Within PBEsol, Ag2SiTe4Zn in Fmm2 is found to have a lattice constant a of 8.580 Å, a lattice constant b of 8.587 Å, a lattice constant c of 12.64 Å, a density of 5.847 g/cm³, a mean distance to the nearest neighbour of 2.609 Å and a mean distance from Ag to its 4 nearest neighbours of 2.717 Å.
Within BLYP, Cs substituting for Ba (Cs_Ba) in Ruddlesden-Popper Ba2O4Zr (substitution level 1/10) (remark: doubtful: it includes the strain energy of another functional's geometry) is found to have a substitution energy of 4.34 eV.
Within r²SCAN+SOC, a neutral In-on-Rh antisite in YRhPdIn in F-43m (32-atom cell, from the pure elements) (remark: doubtful: it includes the strain energy of another functional's geometry) is found to have a formation energy of 0.98 eV.
Within PET-OMAD-S (machine-learned potential), AuPt8 in Immm is found to have a volume of 15.2 Å³ per atom.
Within PBEsol, Mn substituting for Fe in Fe2AlB2 in Cmmm (1 in 10) is found to have a lattice constant a of 2.889 Å, a lattice constant b of 10.99 Å, a lattice constant c of 2.798 Å, a mean distance from the doped site to its 6 nearest neighbours of 2.118 Å and a change in volume per atom of 0.079 %.
The (100) surface of Cd3S2Te in Imm2 (4.3 Å film) was studied in HSE06, where its surface energy equals 0.24 J/m².
Within r²SCAN, Al4Co5In(101) surface in P4/mmm (d_slab = 11.1 Å) is found to have a mean distance to the nearest neighbour of 2.441 Å, a distance between the film's outermost nuclei of 10.61 Å and a shortest distance between two atoms of 2.342 Å.
Within MS0, the (100) surface of In3Al2P5 in C2 (9.0 Å film) is found to have an ionization potential of 4.82 eV.